{"compound": "m-phase ZrO2 (P21/c) containing germanium at 3.12% and tin at 3.12% of all cations", "system": "cell and ions relaxed to zero stress, single Zr30GeSnO64 SQS cell", "method": "r²SCAN+rVV10", "effective coordination number of germanium": 5.6, "mean interatomic distance from Ge to its bonded neighbors [Å]": 1.929, "effective coordination number of zirconium": 6.6, "mean interatomic distance from Zr to its bonded neighbors [Å]": 2.137, "effective coordination number of tin": 6.2, "mean interatomic distance from Sn to its bonded neighbors [Å]": 2.094}
{"compound": "an adatom of Mn on free-standing monolayer 2H-MoS2", "method": "rev-vdW-DF2", "remark": "its spin or shape changed in this method; such values missed their lab check", "E(+/0) - E_VBM [eV]": 1.02, "E_CBM - E(+/0) [eV]": 0.71, "position of the +1/0 defect transition level relative to E_vac [eV]": -5.14}
{"compound": "amorphous phase of In-Ga-Zn-O with 5:1:3 cation stoichiometry", "system": "Zn atom (bonded to 4 O; 3.45 Å from the defect) at an O vacancy (charge +2; the missing O was bonded to 2 In and 2 Zn; nearest metals In at 2.1 Å, Zn at 2.2 Å, In at 2.6 Å, Zn at 2.8 Å and In at 3.4 Å)", "method": "HSE06 on r²SCAN geometries", "remark": "such values missed their lab check; a learned potential made the glass", "C_Q (e²qQ/h) of ⁶⁷Zn [MHz]": 31.1}
{"compound": "Ti2CN", "space_group": "I41/amd, #141", "system": "rhenium diffusion via vacancies, atomically ordered alloy, impurity substituting for titanium and paired with a vacant titanium site", "method": "PBEsol on r²SCAN geometries", "remark": "not checked against measurements; activation energies built on it missed their lab check", "energy barrier for migration parallel to [100] [eV]": 4.60, "upper-bound activation energy for migration in three dimensions [eV]": 5.10, "highest saddle-point energy for solute jumps, relative to the most stable solute–vacancy pair [eV]": 4.50}
{"compound": "the product complex of the gas-phase ligand exchange SiF2(CH3)2 + Al(CH3)3 → SiF(CH3)3 + Al(CH3)2F", "system": "singlet", "method": "PBE0-D3(BJ)//ωB97X-D3(BJ)", "remark": "not checked against measurements", "ΔH(298 K) relative to separated reactants [kJ/mol]": -107.8}
{"compound": "the gas-phase ligand exchange ScBr3 + SiF4 → ScBr2F + SiBrF3", "method": "ωB97M-V//ωB97X-D3(BJ)", "remark": "not checked against measurements; the saddle lies below the separated products; part of the path wasn't followed, so the barrier may be higher", "enthalpy barrier at 298 K for the singlet channel relative to the free reactants [kJ/mol]": 6.1}
{"compound": "F-43m phase of BP with Si-for-B substitution at 6.25% of the B positions (doping level 2.7×10²¹ cm⁻³)", "system": "periodically repeated neutral dopants, lattice constants fixed at the undoped r2SCAN values", "method": "r2SCAN", "remark": "not checked against measurements", "spin–orbit coupling (SOC) contribution to the Fermi level position above the conduction band bottom for rigid-band filling of the pure host to the same electron density [eV]": 0.000}
{"compound": "non-crystalline HfO2 layer over a non-crystalline InGaZnO4 underlayer", "system": "O atom (bonded to 1 H at 0.97 Å, 1 Zn at 2.01 Å and 1 In at 2.10 Å; bonded to the added H; 6.7 Å into the amorphous InGaZnO4 from the interface) at interstitial H (charge +1; 6.8 Å into the amorphous InGaZnO4 from the interface) in a stack", "method": "r²SCAN ΔSCF on HSE06 geometries", "remark": "atoms' shifts narrowly missed their lab check; one small model of the interface", "O 1s CLS vs. the same atom with the defect absent [eV]": 1.84}
{"compound": "one Pb atom on free-standing graphene with a divacancy whose 4 rim atoms are replaced by N and O in turn", "system": "at the transition state for passing through", "method": "r²SCAN+rVV10", "minimum Pb–O distance [Å]": 2.35, "distortion energy of the sheet [eV]": 4.64}
{"compound": "monoclinic ZrO2", "system": "zirconium-site niobium next to zirconium-site strontium, charge -1, atom: Sr with 7 O at 2.28 to 2.45 Å, part of the defect", "method": "PBEsol ΔSCF on r²SCAN geometries", "remark": "such values missed their lab check, which had only other elements", "Sr 3d BE shift referenced to the strontium-on-zirconium defect with charge -2 [eV]": 0.26}
{"compound": "Ir atom inserted into amorphous ZrSiO4", "system": "averaged over the lowest-energy site in each cell", "method": "r²SCAN+rVV10 on r²SCAN geometries", "remark": "not checked against measurements; a learned potential made the glass", "E(3+/2+) - E_VBM [eV]": 1.31, "E(2+/+) - E_VBM [eV]": 1.67, "E(+/0) - E_VBM [eV]": 2.92, "E(0/-) - E_VBM [eV]": 3.05}
{"compound": "SiGe (F-43m) at 6.25% V occupancy of the Si site (1.5×10²¹ V atoms per cm³)", "system": "ordered-alloy model without spin-orbit coupling, periodic arrangement of neutral dopant atoms, undoped bulk r2SCAN cell dimensions", "method": "LAK on r²SCAN geometries", "remark": "not checked against measurements", "doping-induced conduction band edge shift ΔE_c for the lowest split level (majority spin) [eV]": 0.030, "spectral weight of the lowest majority-spin level of the split conduction band minimum [%]": 57, "shift ΔE of the second-lowest CBM-derived majority-spin level upon doping [eV]": 0.493, "share of spectral weight in the second-lowest sublevel of the split CBM, majority spin [%]": 31}